{"compound": "zincblende SiGe", "system": "Cu substitutional on Si, atomically ordered alloy, net magnetization 0 μB/cell (q = -1), 1 μB/cell (q = -2)", "method": "DD-r2SCAN", "remark": "the spin is unsure", "transition level above valence band (-1/-2) [eV]": 0.68, "transition level below conduction band (-1/-2) [eV]": 0.42}
{"compound": "h-boron nitride", "space_group": "No. 194", "system": "Mg substitutional on B paired with B on the N site, at the measured lattice, charge +2, spin 1/2, about Cs symmetry, nucleus: N with 3 B at 1.45 to 1.49 Å, 3.11 Å from the atom with the most spin, mean of 2 alike", "method": "r2SCAN on HSE06 geometries", "remark": "in a test radical the isotropic part was over 25% off the all-electron value", "isotropic ¹⁴N hyperfine coupling a [MHz]": 1.81, "axial ¹⁴N hyperfine coupling b (A∥ = a + 2b) [MHz]": 1.38}
{"compound": "In-Ga-O in the amorphous phase (In:Ga at. ratio 1:1)", "system": "O atom (bonded to 2 In and 1 Ga; 3.12 Å from the defect) at an O vacancy (charge 0; the missing O was bonded to 1 In and 2 Ga; nearest metals Ga at 1.5 Å, In at 1.6 Å, Ga at 2.6 Å, Ga at 3.3 Å and In at 3.4 Å)", "method": "r2SCAN", "remark": "not checked against measurements; a learned potential made the glass; with the core hole its sign may differ", "initial-state O 1s binding-energy shift (relative to its element's mean in the defect-free film) [eV]": -0.37, "initial-state O 1s binding-energy shift (relative to the same atom without the defect) [eV]": -0.05}
{"compound": "HfZrO4 (HZO)", "space_group": "No. 7", "system": "Si substitutional on Hf paired with a N substitutional on O, polar orthorhombic phase, Hf and Zr in alternate (001) planes, charge 0, spin 1/2, on the O site with 2 Hf and 1 Zr at a mean 2.11 Å, about C1 symmetry, nucleus: O with 2 Zr at 2.11 to 2.34 Å and 2 Hf at 2.15 to 2.22 Å, 2.9 Å from the atom with the most spin", "method": "PBEsol on HSE06 geometries", "remark": "this charge is never the stable one", "isotropic ¹⁷O hyperfine coupling a [MHz]": -5.46, "axial ¹⁷O hyperfine coupling b (A∥ = a + 2b) [MHz]": -3.15, "quadrupole coupling eQVzz/h of ¹⁷O [MHz]": -1.48, "net spin on the atom (in its Voronoi cell) [electrons]": 0.019}
{"compound": "a-In–Ga–Zn–O with cation ratio In:Ga:Zn = 3:2:1", "system": "O atom (bonded to 2 In, 1 Ga and 1 Zn at 1.89 to 2.19 Å), no defects, quench #3", "method": "r2SCAN with semicore states", "remark": "such values missed their lab check; a learned potential made the glass", "quadrupole coupling C_Q of ¹⁷O [MHz]": 1.68}
{"compound": "In-Ga-O in the amorphous phase (In:Ga at. ratio 1:2)", "system": "O atom (bonded to 3 Ga at 1.84 to 1.91 Å), no defects, quench #5", "method": "LAK on r2SCAN geometries", "remark": "such values missed their lab check; a learned potential made the glass", "quadrupole coupling C_Q of ¹⁷O [MHz]": 5.78}
{"compound": "a single Co adatom on Cu(100) with Pd in a quarter of its top layer", "method": "transition-state theory on PBEsol with r2SCAN+rVV10's prefactor", "remark": "not checked against measurements; the added element's arrangement is assumed", "rate per path of hopping in the easiest direction (25 °C) [s⁻¹]": 0.47, "rate per path of hopping in the easiest direction (100 °C) [s⁻¹]": 190, "rate per path of hopping in the easiest direction (250 °C) [s⁻¹]": 170000, "rate per path of hopping in the easiest direction (400 °C) [s⁻¹]": 7.3e+06}
{"compound": "Ni3Si (trinickel silicide)", "space_group": "No. 221", "system": "Zn substitutional on Si", "method": "r2SCAN", "Bader charge of Zn [e]": 0.33, "magnetic moment of Zn [μB]": 0.02, "relaxation volume [Å³]": 2.3, "shortest Zn-Ni distance [Å]": 2.49}
{"compound": "substrate-free HfO2 film 6 cation layers thick, cut parallel to the (100) plane of the antipolar Pbca crystal", "system": "hkl in the 10.0 × 5.2 × 5.0 Å cell setting, NH-for-O substitution at 2 per 26 Å² on each face", "method": "r2SCAN on r2SCAN+rVV10 geometries", "remark": "not checked against measurements; the bare film is only metastable", "energy change from the bare film (per O replaced by NH, taking up NH3 and giving off H2O, negative if favorable) [eV]": 0.922}
{"compound": "NiSi (nickel monosilicide)", "space_group": "No. 62", "system": "Be in an interstitial position", "method": "r2SCAN", "remark": "not checked against measurements", "solution energy (against bulk Be) [eV]": 1.04}
{"compound": "a-In–Ga–Zn–O with cation ratio In:Ga:Zn = 1:2:1", "system": "O atom (bonded to 1 Ga and 2 Zn; 2.68 Å from the defect) at an O vacancy (charge 0; the missing O was bonded to 1 In and 2 Ga; nearest metals Ga at 1.6 Å, Ga at 1.6 Å, In at 2.9 Å, Ga at 3.1 Å and Zn at 3.1 Å)", "method": "r2SCAN", "remark": "not checked against measurements; a learned potential made the glass; with the core hole its sign may differ", "initial-state O 1s binding-energy shift (relative to its element's mean in the defect-free film) [eV]": -0.60, "initial-state O 1s binding-energy shift (relative to the same atom without the defect) [eV]": -0.14}
{"compound": "amorphous SiO2 with 4.1 OH/nm²", "system": "band of the O-H stretch of hydrogen-bonded OH bonded to Si (the higher in wavenumber of 2 such; one mode per cell) at the reacting site before the step O-H* + SiMe3(OEt) → O-SiMe2(OEt)* + CH4, 1.5 nm² supercell", "method": "r2SCAN+rVV10", "remark": "not checked against measurements; one small patch, and a learned potential made the glass", "infrared intensity (per cell, field normal to the surface) [km/mol]": 12}
{"compound": "amorphous In-Ga-Zn oxide (In:Ga:Zn = 5:1:6)", "system": "O atom (bonded to 1 In and 3 Zn at 1.96 to 2.16 Å), defect-free, quenched sample 7", "method": "LAK on r2SCAN geometries", "remark": "such values missed their lab check; a learned potential made the glass", "quadrupole coupling C_Q of ¹⁷O [MHz]": -2.11}
{"compound": "alpha-Al2O3", "space_group": "R-3c", "system": "Si on Al's site next to Y on Al's site, charge 0, spin 1/2, about C3 symmetry, nucleus: Si with 3 O at 1.71 Å, part of the defect and with the most spin", "method": "PBEsol on HSE06 geometries", "remark": "this charge is never the stable one", "net spin on the atom (in its Voronoi cell) [electrons]": 0.441}
{"compound": "Ge(100)-(2×1), with one H on each dimer atom, after replacing 3.1 H per nm² by F", "system": "1.28 nm² cell", "method": "r2SCAN+rVV10", "number of broken back bonds in the cell": 0}
{"compound": "SiCl2N(CH3)2* fragmentation step giving N(CH3)2* + SiCl2* on a CoSi2(110) slab with an Co/Si mixed termination", "method": "RPBE//rev-vdW-DF2", "remark": "not checked against measurements", "reaction energy (each species adsorbed separately) [eV]": -0.02}
{"compound": "the reaction HfH(cyclo[CCHCHCHCH])Cp(NH)* → Hf(cyclo[CCHCHCHCH])Cp(NH)* + H* on Hf/N-terminated HfN(100)", "method": "optB88-vdW//rev-vdW-DF2", "remark": "this method puts whole depositions too far uphill", "reaction energy (each species adsorbed separately) [eV]": 0.40}
{"compound": "Mo(acac)3* ⟶ Mo(acac)2* + acac* over Mo(110) at a precoverage of 4.6 CH3 nm⁻²", "system": "1.75 nm² cell, acac: acetylacetonate", "method": "optB88-vdW//rev-vdW-DF2", "remark": "the same calculation in rev-vdW-DF2 missed its lab check on clean surfaces' barriers; it binds differently on the clean surface", "energy of the transition state less that on the clean surface, both relative to the gas [eV]": 3.54}
{"compound": "the reaction Hf(N(CH3)2)3Cp(g) + SiH3CH3(g) → HfSi(s) + 9/2 C2H4(g) + 3 HCN(g) + 4 H2(g)", "method": "optB88-vdW//rev-vdW-DF2", "remark": "this method missed its lab check, putting depositions too far uphill", "electronic reaction energy [eV]": 9.06, "reaction free energy with each gas at 1 bar (200 °C) [eV]": 1.52, "reaction free energy with each gas at 1 bar (300 °C) [eV]": 0.17, "reaction free energy with each gas at 1 bar (400 °C) [eV]": -1.18}
{"compound": "an S vacancy near the interface of amorphous SiO2 on monolayer MoS2", "system": "1.5 Å into the monolayer MoS2 from interface 2, total charge +1, reaction: H in the S vacancy → the vacancy + H on a nearby anion", "method": "HISS + transition-state theory with a kT/h prefactor", "remark": "one path at one site in one model; may include a change elsewhere in the stack; not checked against measurements", "log10 of the zero-point-corrected forward rate per second (at 125 °C)": -9.4, "log10 of the zero-point-corrected forward rate per second (at 400 °C)": -0.1, "log10 of the zero-point-corrected reverse rate per second (at 125 °C)": -0.9, "log10 of the zero-point-corrected reverse rate per second (at 400 °C)": 5.0}
{"compound": "orthorhombic Hf0.5Zr0.5O2(100)/amorphous SiO2 stack", "system": "added F atom (bonded to 1 Zr at 2.08 Å and 1 Hf at 2.09 Å with an angle of 113°; 0.3 Å into the orthorhombic Hf0.5Zr0.5O2 from the interface) at an O vacancy with added 2 F (charge +2; 0.3 Å into the orthorhombic Hf0.5Zr0.5O2 from the interface) in a stack", "method": "HSE06 ΔSCF", "remark": "atoms' shifts narrowly missed their lab check; one small model of the interface; the alloy is an ordered stand-in; the defect has rebonded away from its first site", "core-level F 1s binding energy (from the valence band maximum of orthorhombic Hf0.5Zr0.5O2, calibrated to one measured line) [eV]": 682.96}
{"compound": "amorphous LaAlO3 network", "system": "reaction La-O + CH3OH → La-OCH3 + H-O of one molecule with one La-O bond, one 2.79 Å bond, chosen for its low-lying saddle point, between the attacked La (bonded to 6 O) and the leaving O (bonded to 4 La, at 87°, 127° and 130° to the bond)", "method": "r2SCAN+rVV10", "remark": "a learned potential made the glass; other bonds change too; the molecule falls apart with no barrier; the attacked bond doesn't fully break", "zero-point correction to the reaction energy (from the free gas and the empty glass) [eV]": 0.11}
{"compound": "zircon-type ZrSiO4", "system": "H in an interstitial position paired with an Al substitutional on Si, lowest-energy configuration for each charge state", "method": "DD-r2SCAN", "remark": "the pair may not be bound; not checked against measurements", "transition level above valence band (0/-2) [eV]": 5.98, "pressure coefficient of the transition level's height above the valence band (0/-2) [meV/GPa]": 10, "pressure coefficient of the transition level's depth below the conduction band (0/-2) [meV/GPa]": 17}
{"compound": "TaN (tantalum mononitride)", "space_group": "No. 225", "system": "freestanding 1.76 nm (100) film, 8-atomic-layer film with current flowing along [001] at 300 K", "method": "RPBE on rescaled r2SCAN geometries", "remark": "not checked against measurements", "ballistic conductance per width (Fermi level shifted by -0.2 eV) [G₀/nm]": 21.5, "ballistic conductance per width (Fermi level shifted by -0.1 eV) [G₀/nm]": 22.0, "ballistic conductance per width (Fermi level shifted by +0.1 eV) [G₀/nm]": 22.4, "ballistic conductance per width (Fermi level shifted by +0.2 eV) [G₀/nm]": 22.1}
{"compound": "rutile SnO2", "space_group": "P42/mnm", "system": "Sb on Sn's site next to Zn on Sn's site, charge +1, spin 1, about C1 symmetry, nucleus: Sn with 6 O at 2.03 to 2.08 Å, 4.68 Å from the atom with the most spin", "method": "HSE06", "net spin on the atom (in its Voronoi cell) [electrons]": -0.001, "net s spin on the atom (in its PAW sphere) [electrons]": -0.001, "net p spin on the atom (in its PAW sphere) [electrons]": -0.001}
{"compound": "h-BN-like bulk AlN (layers kept flat) with 25 cat.% Y overall and alternating Y-containing and Y-free basal planes", "system": "no applied stress or strain, modeled with an Al36Y12N48 cell", "method": "r2SCAN+rVV10", "volume per cation site [Å³]": 23.54, "c/a ratio": 1.199}
{"compound": "Mo(C6H6)2 adsorbed on Si-terminated tetragonal MoSi2(112) precovered with 19.4 Mo per nm²", "system": "1.65 nm² cell", "method": "rev-vdW-DF2", "remark": "this method missed its lab check on clean surfaces; the surface itself rearranges; an adsorbed state may be short-lived; it binds differently on the clean surface", "change in adsorption energy from the clean surface (positive if weaker) [eV]": -5.51}
{"compound": "4H-silicon carbide", "system": "vanadium substitutional on Si paired with a Sc substitutional on Si, lowest-energy configuration for each charge state", "method": "HSEsol", "remark": "not checked against measurements", "relaxation volume (charge +1, Fermi level at the valence band top) [Å³]": 10.3, "relaxation volume (charge +1, Fermi level at the conduction band bottom) [Å³]": 10.7, "slope of the formation energy with tensile biaxial strain in the (001) plane (charge +1, Fermi level at the valence band top) [meV/%]": -365, "slope of the formation energy with tensile strain under uniaxial stress along [100] (charge +1, Fermi level at the valence band top, minimum over orientations) [meV/%]": -161, "slope of the formation energy with tensile strain under uniaxial stress along [100] (charge +1, Fermi level at the valence band top, maximum over orientations) [meV/%]": -130}
{"compound": "amorphous Ta2O5 network", "system": "reaction Ta-O + HBr → Ta-Br + H-O of one molecule with one Ta-O bond, for one 1.89 Å Ta–O bond chosen for its low-energy transition state, attacked Ta coordinated by 5 O, leaving O by 2 Ta, Ta–O–Ta angle 160°", "method": "PBE0-D3(BJ) on r2SCAN+rVV10 geometries", "remark": "a learned potential made the glass", "calculated gap of the cell at Γ (before the molecule comes) [eV]": 5.48}
{"compound": "wurtzite AlN", "space_group": "P63mc", "system": "Sr on Al's site, charge +1, spin 1, about Cs symmetry, nucleus: N with 4 Al at 1.85 to 1.90 Å, 2.78 Å from the atom with the most spin, mean of 2 alike", "method": "PBEsol on HSE06 geometries", "remark": "the sign means little, as η is near 1", "quadrupole coupling eQVzz/h of ¹⁴N [MHz]": 0.06}
{"compound": "bixbyite indium(III) oxide", "space_group": "No. 206", "system": "interstitial O paired with a Ti substitutional on In, charge +2, spin 1/2, on the In site with 6 O at a mean 2.19 Å, about C1 symmetry, nucleus: O with 1 Ti at 1.92 Å and 3 In at 2.23 to 2.36 Å, 2.46 Å from the atom with the most spin", "method": "HSE06", "principal ¹⁷O hyperfine value (smallest in size) [MHz]": 4.82, "principal ¹⁷O hyperfine value (middle in size) [MHz]": 5.95, "principal ¹⁷O hyperfine value (largest in size) [MHz]": -11.0, "core-polarization part of the isotropic ¹⁷O hyperfine coupling [MHz]": 4.64}
{"compound": "interstitial O in the HfSiO4/Si(001) interface region", "system": "0.7 Å into the Si from interface 2, the lower (001) face of Si against HfSiO4, bonded to 2 Si at charge 0", "method": "HISS", "remark": "one site in one model; shallow levels aren't counted", "stable charge across the gap of Si [e]": 0.00}